Calculated properties

SnPbSi [Cm], on the lattice of SnGeSi
functional: PBEsol
computed VBM–CBM gap: 0.00 eV

CaCrBO4 [Ccc2]
functional: PBE+U
volume: 13.9 Å³/atom

VMo4Si10 [I4/mmm], +0.8% uniaxial strain along [001]
functional: PBEsol
density of states within about 0.4 eV of the Fermi energy: 0.207 states/eV per atom
strain energy per atom: 1.130 meV per atom
σ_uniaxial (tensile > 0): 3.578 GPa

Rh2PtRu3 [#156], -1% biaxial strain in the (0001) plane
functional: PBEsol
total density of states (TDOS) at EF: 1.161 states/eV per atom

R-niobia [#12], +1% biaxial strain in the (001) plane
functional: PBE
mean in-plane stress (negative in compression): 3.703 GPa

Cr3Cd2O8 [#2]
functional: PBE+U
length of lattice vector a: 5.054 Å
unit-cell parameter b: 5.966 Å
c: 6.301 Å

Nb2W2SeTe7 [#6]
functional: optB88-vdW
volume: 26.6 Å³/atom

ordered Si0.5Ge0.5O2 [#4], +3% biaxial strain in the (001) plane
functional: PBE
strain energy per atom: 3.179 meV per atom
mean in-plane stress (negative in compression): 1.145 GPa

ZrHfSrBaO6 [#47]
functional: PBEsol
longest center-to-vertex distance in the Hf coordination polyhedron: 2.071 Å

Zr2P2ClBr, sheet, +2% biaxial strain in its plane
functional: r2SCAN
computed smallest direct gap: 1.256 eV

In4GaNAs4 [I4mm]
functional: PBE
ΔEf: 0.14 eV per atom

RbCsClI [#99], -1.2% biaxial strain in the (001) plane
functional: PBEsol
strain energy per atom: 1.412 meV per atom
mean in-plane stress (negative in compression): -0.385 GPa